DFT results

compound, space group, functional, ε2^inter(0.5 eV), ε2^inter(0.75 eV), ε2^inter(1 eV), ε2^inter(1.25 eV), ε2^inter(1.5 eV), ε2^inter(2 eV)
GaTaY, P4/nmm, r2SCAN, 30, 27, 24, 24, 30, 18
Al₂Au₄Y₃, Amm2, r2SCAN, 70, 40, 24, 22, 21, 17